First-principles data

Q: What does PBE+rVV10L give for a (100) film of KMgBi (about 7 Å thick (on the ordered crystal's own axes))?
A: The E_vac − E_CBM is 3.32 eV.